Li2Mn(CO3)F2 (Pbam) by r2SCAN => shear modulus 37 GPa, Young's modulus 94 GPa
Ba2CsIr (Cmcm) by r2SCAN => root-mean-square Fermi velocity 3.25 10⁵ m/s, plasma frequency along a 2.25 eV, plasma frequency along b 1.68 eV, plasma frequency along c 2.33 eV
F5Rb2Zr (P4/mmm) by r²SCAN+rVV10 => volume 20.8 Å³ per atom
K2NiO4Ti (Pca21) by r²SCAN+U => volume 15.8 Å³ per atom
GeO6TiV (Pna21) by r²SCAN+U => shear modulus 115 GPa, Young's modulus 298 GPa
BaHfTe3 (Pnma) by r²SCAN+rVV10 => volume 33.3 Å³ per atom
Ca4DyO5 (R-3m) by r2SCAN => bulk modulus 127 GPa
COSiZn (R3m) by r2SCAN => formation energy -1.04 eV per atom
Cs2Rb3KTa2O8 (R3) by PBE0 => static dielectric constant 9.2
Li2In3Ge3 (P-3m1) by PBEsol => volume 22.7 Å³ per atom
As3Cd2PSn2 (C2) by r²SCAN+rVV10 => density 5.47 g/cm³, energy above competing phases 2 meV/atom, cohesive energy 2.96 eV/atom
Hg3O12Ta4 (R3) by r2SCAN => shear modulus 49.8 GPa, Young's modulus 129 GPa